Calculated properties

Task: estimate the rev-vdW-DF2 result for the elementary step TaCl5* + AlI2* → TaCl4* + AlClI2* on Al-terminated Al3Ta(110) (remark: this method missed its lab check).
Answer: reaction barrier referenced to the separately adsorbed reactants 0.10 eV

Q: What does r2SCAN+rVV10//rev-vdW-DF2 give for the conversion of adsorbed CH3C(O)CHC(CH2)O and adsorbed oxygen into adsorbed CH2C(O)CHC(CH2)O and adsorbed OH on Ru(10-15) (remark: the same calculation in rev-vdW-DF2 missed its lab check)?
A: The reaction barrier referenced to the separately adsorbed reactants is 1.37 eV.

Task: estimate the r2SCAN+rVV10//rev-vdW-DF2 result for the reaction Ti(CH3CH(CH2)CH3)I3* + H* → TiI3* + CH3CH(CH3)CH3* on Al-terminated γ-TiAl(110) (remark: the same calculation in rev-vdW-DF2 missed its lab check; the energy of spin polarization is rev-vdW-DF2's; a lower path, on which other bonds change too, may exist; the slab's lower magnetic state isn't used).
Answer: reaction barrier referenced to the separately adsorbed reactants 1.64 eV

Q: What does optB88-vdW//rev-vdW-DF2 give for the reaction NH3* + I* → NH2* + HI* on N-terminated ε-TaN(10-11) (remark: the same calculation in rev-vdW-DF2 missed its lab check)?
A: The reaction barrier referenced to the separately adsorbed reactants is 2.28 eV.

Task: estimate the r2SCAN+rVV10//rev-vdW-DF2 result for the reaction Al(CH3CH(CH2)CH3)3* + TiBr4* → Al(CH3CH(CH2)CH3)3Br* + TiBr3* on Al-terminated Al3Ti(110) (remark: the same calculation in rev-vdW-DF2 missed its lab check; may include the slab's own magnetism; the program warned about an electronic state).
Answer: reaction barrier referenced to the separately adsorbed reactants 0.61 eV

Task: estimate the r2SCAN+rVV10//rev-vdW-DF2 result for the reaction MoCp2Cl2* + H* → MoCp2Cl* + HCl* on Mo(110) (remark: the same calculation in rev-vdW-DF2 missed its lab check; the barrier may be far too high, as the path may not begin at the reactant's lowest pose; probably too high; only an estimate, as no saddle converged).
Answer: reaction barrier referenced to the separately adsorbed reactants 3.20 eV

Task: estimate the r2SCAN+rVV10//rev-vdW-DF2 result for the reaction Ir(acac)2* + H* → Ir(acac)* + Hacac* on Si-terminated IrSi(011) (axes b < a < c) (Hacac: acetylacetone (enol), acac: acetylacetonate) (remark: the same calculation in rev-vdW-DF2 missed its lab check; a much lower path may exist; only an estimate, as no saddle converged).
Answer: reaction barrier referenced to the separately adsorbed reactants 2.11 eV

Task: estimate the r2SCAN+rVV10//rev-vdW-DF2 result for the reaction TiBr2* + H* → TiBr* + HBr* on N/Ti-terminated TiN(100) (remark: the same calculation in rev-vdW-DF2 missed its lab check; freeing the products takes more than this barrier; probably too high; only an estimate, as no saddle converged; a reactant or product has no intact minimum).
Answer: reaction barrier referenced to the separately adsorbed reactants 2.92 eV

Q: What does r2SCAN+rVV10//rev-vdW-DF2 give for adsorbed Si3H8 + adsorbed I → adsorbed SiH3SiH2SiH2 + adsorbed HI on Si-terminated TaSi2(10-12) (remark: the same calculation in rev-vdW-DF2 missed its lab check; the surface itself rearranges; only an estimate, as no saddle converged)?
A: The reaction barrier referenced to the separately adsorbed reactants is 0.99 eV.

Task: estimate the r2SCAN+rVV10//rev-vdW-DF2 result for the reaction H2* + Cl* → HCl* + H* on Al-terminated θ-CuAl2(001) precovered with 9.6 Cl per nm² (1.46 nm² cell) (remark: the same calculation in rev-vdW-DF2 missed its lab check on clean surfaces' barriers; the surface itself rearranges; an adsorbed state may be short-lived; the layer has a lower arrangement that the search missed; the barrier may be too high, as the path starts above the reactants' lowest state; may include a further rebuilding of the surface).
Answer: reaction barrier referenced to the separately adsorbed reactants 1.38 eV

Q: What does optB88-vdW//rev-vdW-DF2 give for the surface reaction Ni(CH2CHCH2)2(ads) + H(ads) → Ni(CH2CHCH2)(ads) + CH3CHCH2(ads) on Ni-terminated δ-Ni2Si(100) in the b < a < c setting (remark: the same calculation in rev-vdW-DF2 missed its lab check; the barrier may be far too high, as the path may not begin at the reactant's lowest pose)?
A: The reaction barrier referenced to the separately adsorbed reactants is 0.57 eV.

Task: estimate the r2SCAN+rVV10//rev-vdW-DF2 result for the reaction Ir(acac)3* + O* → Ir(acac)2* + CH3C(O)2CHC(CH3)O* on Ir(111) (acac: acetylacetonate) (remark: the same calculation in rev-vdW-DF2 missed its lab check; the path may rise further; the barrier may be far too high, as the path may not begin at the reactant's lowest pose; only an estimate, as no saddle converged).
Answer: reaction barrier referenced to the separately adsorbed reactants 2.02 eV